{"formula": "body-centered cubic W(110) on top of cubic TaN(100), fit 2", "xc": "r2SCAN+rVV10", "work of separation [J/m²]": 3.89, "shortest distance across [Å]": 2.31, "contact potential [eV]": 1.95}
{"formula": "Ia-3 Dy2O3(110) on Fd-3m C(100)", "xc": "r2SCAN+rVV10", "work of separation [J/m²]": 1.84, "shortest distance across [Å]": 1.41, "interface dipole [eV]": -3.16}
{"formula": "Fm-3m Co2MnSi(110) on Fm-3m NaCl(110)", "xc": "r2SCAN+rVV10", "remark": "this method failed a lab check: work of separation", "work of separation [J/m²]": 0.654}
{"formula": "orthorhombic Bi₂S₃(100) on top of cubic Si(110)", "xc": "r2SCAN+rVV10", "work of separation [J/m²]": 1.23, "shortest distance across [Å]": 2.16, "interface dipole [eV]": -0.856}
{"formula": "cubic NaCl(100) on top of tetragonal InGaAs₂(001) [zincblende (100)]", "xc": "r2SCAN+rVV10", "work of separation [J/m²]": 0.224, "shortest distance across [Å]": 2.61, "interface dipole [eV]": -0.703}
{"formula": "I4/mmm In(110) on Pa-3 SrN2O6(100)", "xc": "r2SCAN+rVV10", "remark": "this method failed a lab check: work of separation", "work of separation [J/m²]": 0.200}
{"formula": "cubic TbHg(110) on top of hexagonal ZnO(112̄0)", "xc": "r2SCAN+rVV10", "remark": "this method failed a lab check: work of separation", "work of separation [J/m²]": 2.31}
{"formula": "orthorhombic TiSi(210) on top of hexagonal ZnO(101̄0)", "xc": "r2SCAN+rVV10", "remark": "this method failed a lab check: work of separation", "work of separation [J/m²]": 1.85}
{"formula": "tetragonal ZnGeP₂(110) on top of orthorhombic CdP₂(110), fit 3", "xc": "r2SCAN+rVV10", "work of separation [J/m²]": 1.05, "shortest distance across [Å]": 2.21, "interface dipole [eV]": 1.02}
{"formula": "cubic GaSb(110) on top of cubic PbTe(100)", "xc": "r2SCAN+rVV10", "work of separation [J/m²]": 0.321, "shortest distance across [Å]": 2.72, "interface dipole [eV]": 0.469}
{"formula": "cubic NaBr(110) on top of orthorhombic LaScO₃(001)", "xc": "r2SCAN+rVV10", "work of separation [J/m²]": 0.921, "shortest distance across [Å]": 2.18, "interface dipole [eV]": -0.940}
{"formula": "NaCl-type LiI(100) on top of tetragonal Sr₄As₂O(001)", "xc": "r2SCAN+rVV10", "work of separation [J/m²]": 0.571, "shortest distance across [Å]": 2.51, "interface dipole [eV]": 1.09}
{"formula": "Fm-3m Al(100) on P6/mmm SrPd5(0001), fit 4", "xc": "r2SCAN+rVV10", "work of separation [J/m²]": 4.85, "shortest distance across [Å]": 2.45, "contact potential [eV]": -0.828}
{"formula": "orthorhombic Ni₃B(001) on top of hexagonal GaN(101̄0)", "xc": "r2SCAN+rVV10", "remark": "this method failed a lab check: work of separation", "work of separation [J/m²]": 3.40}
{"formula": "α-CaF₂(110) on top of orthorhombic ZnSiN₂(010)", "xc": "r2SCAN+rVV10", "work of separation [J/m²]": 1.11, "shortest distance across [Å]": 1.66, "interface dipole [eV]": -2.14}
{"formula": "cubic BaNbO₃(111) on top of face-centered cubic Au(111)", "xc": "r2SCAN+rVV10", "work of separation [J/m²]": 2.97, "shortest distance across [Å]": 2.74, "contact potential [eV]": -1.07}
{"formula": "cubic NaCl(100) on top of orthorhombic Rb₂PtS₂(001)", "xc": "r2SCAN+rVV10", "work of separation [J/m²]": 0.207, "shortest distance across [Å]": 3.10, "interface dipole [eV]": 0.442}
{"formula": "P-3m1 MgCl2(0001) on I-42d CuBSe2(101)", "xc": "r2SCAN+rVV10", "work of separation [J/m²]": 0.207, "shortest distance across [Å]": 3.33, "interface dipole [eV]": -0.143}
{"formula": "cubic LaS(100) on top of hexagonal AuSn(101̄0), fit 3", "xc": "r2SCAN+rVV10", "work of separation [J/m²]": 1.28, "shortest distance across [Å]": 3.11, "contact potential [eV]": -2.34}
{"formula": "tetragonal CuGaS₂(101) on top of monoclinic HfZrO₄(102) [ferroelectric hafnia (210)]", "xc": "r2SCAN+rVV10", "work of separation [J/m²]": 1.11, "shortest distance across [Å]": 1.92, "interface dipole [eV]": 1.48}
{"formula": "trigonal SiTe₂(101̄0) on top of NaCl-type KH(100)", "xc": "r2SCAN+rVV10", "remark": "this method failed a lab check: work of separation", "work of separation [J/m²]": 0.141}
{"formula": "I4/mcm CuAl2(211) on F-43m ZnS(100)", "xc": "r2SCAN+rVV10", "remark": "this method failed a lab check: work of separation", "work of separation [J/m²]": 0.953}
{"formula": "cubic Ge(100) on top of cubic IrP₃(100)", "xc": "r2SCAN+rVV10", "work of separation [J/m²]": 1.95, "shortest distance across [Å]": 2.35, "interface dipole [eV]": -1.04}
{"formula": "Ir(001)/Hf-terminated orthorhombic perovskite-structured SrHfO₃(101)", "xc": "r2SCAN+rVV10", "remark": "this method failed a lab check: a work of adhesion's change between two substrates", "work of separation [J/m²]": 1.97, "work of adhesion (at most twice the metal's surface energy) [J/m²]": 1.97, "contact angle [degrees]": 116}
{"formula": "C2/c Ta2O5(100) on C2/c SnNb2O6(100)", "xc": "r2SCAN+rVV10", "work of separation [J/m²]": 0.499, "shortest distance across [Å]": 2.55, "interface dipole [eV]": 0.436}
{"formula": "Fm-3m BaO(100) on Fm-3m YN(100)", "xc": "r2SCAN+rVV10", "work of separation [J/m²]": 0.534, "shortest distance across [Å]": 2.28, "interface dipole [eV]": -1.25}
{"formula": "tetragonal CuAlSe₂(110) on top of cubic ZnSe(110)", "xc": "r2SCAN+rVV10", "work of separation [J/m²]": 1.11, "shortest distance across [Å]": 2.39, "interface dipole [eV]": 0.222}
{"formula": "tetragonal WO₃(001) on top of M-NdNbO₄(010)", "xc": "r2SCAN+rVV10", "work of separation [J/m²]": 0.549, "shortest distance across [Å]": 2.49, "interface dipole [eV]": -0.925}
{"formula": "α-CaF₂(111) on top of tetragonal YPO₄(100)", "xc": "r2SCAN+rVV10", "work of separation [J/m²]": 1.09, "shortest distance across [Å]": 2.14, "interface dipole [eV]": -0.591}
{"formula": "R-3m PtTe(0001) on P63mc CdBr2(0001)", "xc": "r2SCAN+rVV10", "remark": "this method failed a lab check: work of separation", "work of separation [J/m²]": 0.289}
{"formula": "face-centered cubic Al(111) on top of B3 AlSb(111)A, fit 4", "xc": "r2SCAN+rVV10", "remark": "this method failed a lab check: work of separation", "work of separation [J/m²]": 0.904}
{"formula": "hexagonal AlN(112̄0) on top of rhombohedral Al₂O₃(011̄2), fit 2", "xc": "r2SCAN+rVV10", "work of separation [J/m²]": 3.71, "shortest distance across [Å]": 1.80, "interface dipole [eV]": -0.197}